Computed values

Q: What does r2SCAN-D4//ωB97X-D3(BJ) give for the pre-reaction adduct for gas-phase formation of CH2CH2SH and Si(OH)(OSiH3)3 from CH3CH2SH and Si(O)(OSiH3)3 (doublet; second reactant: a molecular model of a non-bridging oxygen, which is an Si-O radical; surface modeled: silica) (remark: not checked against measurements)?
A: The enthalpy at 298 K relative to the separated reactants is -84.0 kJ/mol.